DFT results

At the DFT (PBEsol) level, Hf at the Mo/TaN coincidence phase boundary, (110) plane of Mo against the Ta-terminated (0001) plane of WC-type TaN (interfacial solute density of one atom per 1.05 nm², 15:14 surface cells in coincidence at 0.4°, TaN side strained by 1.4% and -0.7%) (remark: the same calculation in r2SCAN missed its lab check; an idealized interface, with no sites tried inside the TaN) shows a Rice-Wang change in the work of separation per solute atom (negative if embrittling) (solute on the Mo fracture surface) of -0.83 eV. According to DFT (PBEsol), the band of the rock of CH3 bonded to C (mixed with the O-C stretch of CH2 bonded to C and O; C-C stretch of CH3 bonded to C; the 2nd highest in wavenumber of 3 such; one mode per cell) at the reacting site after the step O-H* + Hf(OEt)4 → O-Hf(OEt)3* + EtOH on alpha-cristobalite SiO2 (101) surface carrying 4.9 × 10¹⁴ single silanols/cm² (1.6 nm² supercell) (remark: not checked against measurements; the product may have lower forms) has an infrared intensity (per cell, field normal to the surface) of 21 km/mol. At the TASK level, an O vacancy with added H near the interface of orthorhombic HfO2(100) on amorphous SiO2 (0.7 Å into the orthorhombic HfO2 from interface 1) (remark: one site in one model; a metastable level in HSE06; the passivant doesn't stay bonded at the defect; the defect moves or rebonds away from this site; its depth differs with its charge; the same calculation in HSE06 missed its lab check) shows a transition level above valence band of orthorhombic HfO2 (+3/+2) of 5.77 eV. According to HSE06 hybrid DFT, Hf on Al's site in wurtzite AlN [P63mc] (charge -1, spin 1, about Cs symmetry, nucleus: Al with 4 N at 1.84 to 1.91 Å, 5.25 Å from the atom with the most spin) (remark: the ground state is unsure; the isotropic part lacks core polarization) has an isotropic ²⁷Al hyperfine coupling a of 32.7 MHz and an axial ²⁷Al hyperfine coupling b (A∥ = a + 2b) of 1.47 MHz. At the r2SCAN meta-GGA level, diffusion of the Ge interstitial or interstitialcy along the Σ13 (510)[001] symmetric tilt grain boundary in diamond-cubic Si (charge state 0) (remark: not checked against measurements) shows a segregation energy from the same defect in bulk Si (negative if bound) of -1.87 eV. At the r2SCAN meta-GGA level, P_Ru in a-Ru46W28N26 (unweighted average over sites) (remark: not checked against measurements; a learned potential made the glass; only 1 site gave a value; sites were chosen for an easy hop of the host's atom) shows a barrier to hop into a neighbouring Ru vacancy of 0.69 eV. At the r2SCAN with semicore states level, an O atom (bonded to 2 In and 2 Ga at 1.85 to 2.33 Å) in amorphous 3:1:1 indium-gallium-zinc oxide (non-defective cell, melt-quench realization 8) (remark: such values missed their lab check; a learned potential made the glass) shows a quadrupole coupling C_Q of ¹⁷O of 1.98 MHz. At the DFT (PBEsol) level, Σ3 (112)[1-10] symmetric tilt grain-boundary diffusion of the substitutional Nb–vacancy pair, vacancy on Al sites, in CsCl-type IrAl (remark: not checked against measurements; a path might leave an antisite behind) shows a migration barrier (along [1-10]) of 2.88 eV, a migration barrier in the easiest direction minus the bulk's of -0.93 eV and a migration barrier in the easiest direction minus the bulk's, plus the segregation energy of -1.44 eV. According to r2SCAN with HSE06 band edges + a polaron self-interaction correction, Ca substituting for Hf in ordered Hf0.5Zr0.5O2 [Cmmm] (under the most favourable growth conditions for the dopant, Δμ_Ca = -5.74 eV and Δμ_Hf = -9.21 eV relative to the elemental phases) (remark: the host itself is unstable; the chemical potentials are unsure; not checked against measurements) has a formation energy with Fermi level at valence band top (charge -1) of 4.35 eV. At the r2SCAN meta-GGA level, Hf substituting for Ge at the 90° Shockley partial in germanium (Ge) [Fd-3m] (Burgers vector 1/6⟨112⟩, line along ⟨110⟩, glide plane (111), core structure: glide set, with the double-period reconstruction, one defect per 16.1 Å of line) shows a distance from Hf to its nearest atom (at the core, charge 0) of 2.55 Å, a Löwdin charge of Hf (at the core, charge 0) of 0.76 e, a distance of its best site from the core's centre (charge 0) of 0.1 Å and an excess Voronoi volume of its best site in the clean core (charge 0) of 2.6 %. At the harmonic transition-state theory on r2SCAN+rVV10//rev-vdW-DF2 level, the reaction of adsorbed RhF6 with adsorbed H to give adsorbed RhF5 and adsorbed HF on Rh(111) pre-covered with 9.9 H atoms per nm² (1.01 nm² surface supercell) (remark: the same calculation in rev-vdW-DF2 missed its lab check on clean surfaces' barriers; the energy of spin polarization is rev-vdW-DF2's; the barrier may be too low, as DFT didn't follow the whole path; DFT didn't follow the whole path; the slab's lower magnetic state isn't used; may be too fast, as any rise to the separated fragments isn't counted) shows a log10 of the forward rate constant in s⁻¹ (200 °C, per site at unit coverages) of 3.7, a log10 of the forward rate constant in s⁻¹ (300 °C, per site at unit coverages) of 5.4 and a log10 of the forward rate constant in s⁻¹ (400 °C, per site at unit coverages) of 6.6. At the harmonic transition-state theory on rev-vdW-DF2 level, the dissociation of adsorbed SiHCl3 into adsorbed SiCl3 and adsorbed H on the Si-terminated (011) surface of MnP-type RhSi (b < a < c setting) precovered with 7.6 Cl per nm² (1.58 nm² surface supercell) (remark: this method missed its lab check on clean surfaces' barriers; the layer rearranges into a higher form than its reference, and a lower one may exist; may be too fast, as any rise to the separated fragments isn't counted) shows a log10 of the forward rate constant in s⁻¹ (200 °C) of 1.2, a log10 of the forward rate constant in s⁻¹ (300 °C) of 2.9, a log10 of the forward rate constant in s⁻¹ (400 °C) of 4.1 and a log10 of the reaction probability per collision from the gas (300 °C, if the layer doesn't block it) of -10.6. At the ωB97M-V/SMD//B3LYP-D4 level, the cleavage by aqueous H3PO4 of the Sn–N bond in a Sn(OH)3-NHSn(OH)3 cluster modeling the oxidized surface of tin nitride (1 M etchant, 3 more waters treated explicitly, bond from the metal to the incoming group forms first) (remark: this method missed its lab check; includes the metal's uptake of water; the metal may hold too few waters; forms with a further bridge, which can be much lower, were left out) shows an electronic energy of the reactant complex relative to the separated reactants of -195.0 kJ/mol, an electronic energy of the first transition state relative to the separated reactants (Sn-O forms and H transfer) of -186.7 kJ/mol and an electronic energy of the product complex relative to the separated reactants of -241.6 kJ/mol. According to RPBE on rescaled r2SCAN geometries, an additional F atom in a-W36Si14N50 (in one cell, at the highest saddle of the easiest endless path, with nearby atoms Si 1.92, W 2.13, N 2.16 Å away, without zero-point energy) (remark: not checked against measurements; a cell of the glass isn't fully settled; the settled glass's own saddles weren't calculated, which makes the barrier unsure; for H in metallic glasses such barriers are mostly above the measured ones; a learned potential made the glass) has an activation energy of permeation (per atom, from F2 gas) of -0.56 eV and an activation energy of diffusion of 2.73 eV. According to r2SCAN-D4//ωB97X-D3(BJ), the gas-phase abstraction Ru(MeCp)2 + CH3 → Ru(cyclo[C(CH2)CHCHCHCH])(MeCp) + CH4 (remark: the same calculation in ωB97M-V missed its lab check on activation energies) has an activation enthalpy at 298 K (from separated reactants, doublet path) of 23.7 kJ/mol. At the transition-state theory on RPBE//r2SCAN+rVV10 level, the reaction O-H* + TaF5 → O-TaF4* + HF (first ligand exchange) on monoclinic HfO2(-111) bearing 2.3 terminal OH and 2.3 bridging OH per nm² (hydroxylated) (1.31 nm² surface cell) (remark: r2SCAN+rVV10 missed its lab check on barriers; a higher saddle may lie on the way; a lower path may exist; the products lie above the transition state) shows a log10 of the rate constant of crossing the barrier in s⁻¹ (from the adsorbed state, 100 °C) of -1.4, a log10 of the rate constant of crossing the barrier in s⁻¹ (from the adsorbed state, 200 °C) of 1.6, a log10 of the rate constant of crossing the barrier in s⁻¹ (from the adsorbed state, 300 °C) of 3.5 and a log10 of the rate constant of crossing the barrier in s⁻¹ (from the adsorbed state, 400 °C) of 4.8.